Calculated properties

formula & symmetry & system & functional & result \\
\hline
Ta₂NbMoC₃ & #160 & zirconium atom occupying a tantalum lattice site (Zr_Ta) (3-fold site), substitution level 1/8 & DFT-r2SCAN & electronic density of states near the Fermi level (within about 0.4 eV) 0.388 states/eV per atom \\
FeGa₂Al₆ & - & (101̄0) slab, ca. 12 Å thick, in the ordered crystal's own setting, outermost Al sites occupied by Tl & DFT-PBEsol & work function Φ 4.15 eV \\
Mn₃Fe₄ & #107 & (100)-oriented surface, 3.7 Å thick film & MEAM (force field) & specific surface energy 2.00 J m⁻² \\
anti-ThCr2Si2-type La₂BiO₂ & - & tantalum atom occupying a bismuth lattice site (Ta_Bi), substitution level 1/5 & DFT-r2SCAN & ⟨d⟩ from the doped site to its 20 NNs 3.876 Å; relative change in volume per atom 5.415 % \\